At the r2SCAN-D4/SMD//B3LYP-D4 level, the aqueous cleavage of the Hf-O bond of Hf(OH)3-OHf(OH)3 (a cluster model of HfO2) by acid hydrolysis with H3O⁺ (6 further explicit waters, etchant at 1 mol/L, hydrolysis) (remark: this method missed its lab check; the metal has fewer neighbors than in many solids, so may react far more easily than its film; the metal may hold too few waters; ωB97M-V's barriers on metals are below measured ones; forms with a further bridge, which can be much lower, were left out) shows a largest free energy barrier at 25 °C measured from the reactants or any preceding minimum of 58.0 kJ/mol and a lg(k/s⁻¹) per bond from Eyring theory at 25 °C and c(etchant) = 1 mol/L of 2.6.
At the hybrid DFT (HSE06) level, interstitial-type O defect near the boundary of non-crystalline Al<sub>2</sub>O<sub>3</sub> on non-crystalline InGaZn<sub>4</sub>O<sub>7</sub> (4.4 Å into the amorphous Al2O3 from interface 1, bonded to 3 Al at charge +2, bonded to 4 Al at charge -2) (remark: one site in one model) shows a net magnetic moment (spin only) in charge state -1 of 1 μB, an O–Al bond length, the shortest bond of the O atom, in charge state -1 of 1.873 angstrom, an IAO charge on the oxygen atom (q = -1) of -0.62 e and a Hirshfeld spin population of the most spin-polarized atom, O, charge state -1 of 0.54 μB.